Simulation summary

[rev-vdW-DF2] ordered InSe0.5S0.5 (#8): formation energy from the elements = -0.54 eV/atom
[r²SCAN+D3(BJ)-ATM] K2NaBi (#194), (0001)-plane biaxial strain: -2%: energy difference ΔE with respect to the unstrained lattice = 3.888 meV atom⁻¹, average in-plane stress (tensile positive) = -0.843 GPa
[HSE06] Y2CuAgSn (#6) (remark: doubtful: the cell and its end members may not have kept one structure): energy of mixing ΔE_mix (reference states: Y2Cu2Sn and Y2Ag2Sn, both in space group Cmmm) = 8.787 meV atom⁻¹
[MACE-MPA-0 (machine-learned potential)] MgZr3N4 (#139): cell volume per atom = 11.8 Å^3/atom
[PET-MAD-S 1.6 (machine-learned potential)] In2Ga2Al3As7 (#160): cell volume per atom = 24.4 Å^3/atom
[MACE-MPA-0 (machine-learned potential)] FeMo2Mn (#216) (remark: without LO-TO splitting): highest phonon wavenumber at q = 0 (without LO–TO splitting) = 221 cm-1
[r2SCAN] OsB (I41md): DOS within ~0.2 eV of E_F = 0.504 states/eV per atom, average v_F = 4.120 10⁵ m/s, free-carrier plasma energy averaged over all directions = 5.184 eV, ħω_p,ab = 5.312 eV, unscreened plasma frequency along c = 4.919 eV, direction-averaged resistivity scaling figure of merit (ρ_0λ) = 9.213 10⁻¹⁶ Ω m²
[r2SCAN] Co2Ni2GeSi (#99): DOS within ~0.2 eV of E_F = 0.656 states/eV per atom, spin polarization near the Fermi level = -76.86 %, largest on-site spin moment = 1.158 Bohr magnetons